DFT results

Compound, Space group, Case, Theory, Remark, Result
MgCrN2, R-3m, -, r2SCAN+rVV10, -, magnetic moment 0.50 μB per atom
Sc2AlSi, Amm2, (110) surface, DFT (r2SCAN), -, work function 4.13 eV
(32-51) Li12Cd6In surface, R-3, -, DFT (r2SCAN), -, work function 3.73 eV
SrSc8In23, P4/mmm, -, DFT (r2SCAN), -, formation energy -0.38 eV per atom
CuGa3As2Te2, P-4m2, point defect N_i, a hydrogen-like model (on r2SCAN+rVV10's band mass), a hydrogen-like estimate, "defect's acceptor level, above the valence-band top 0.04 eV; defect's deepest level, from the nearer band edge 0.04 eV"
MoB3, R-3m, Cu in dilute solid solution, DFT (r2SCAN), -, heat of solution of Cu 2.90 eV; heat of solution of Cu at saturation 2.90 eV; change of volume by one atom of Cu 8.2 Å³; excess of the heat at saturation over that from the element 0.00 eV
CuAlO2, I-42d, -, hybrid DFT (HSE06), -, calculated band gap 1.57 eV
Zr36N2F, P-3m1, ISPIN = 1, DFT (r2SCAN), -, formation energy -0.29 eV per atom
Co6Si2B, P-62m, -, DFT (r2SCAN), -, shear modulus 100 GPa; Young's modulus 263 GPa
Na2ZnGeS4, I-4, -, hybrid DFT (HSE06), -, calculated band gap 3.65 eV
YInSe3, Cmc21, -, r2SCAN+rVV10, -, formation energy -1.41 eV per atom
Ti8ON, P4/mmm, -, DFT (r2SCAN), -, density 4.81 g/cm³; energy above competing phases 108 meV/atom; cohesive energy 5.45 eV/atom; states at Fermi level 1.07 per eV per atom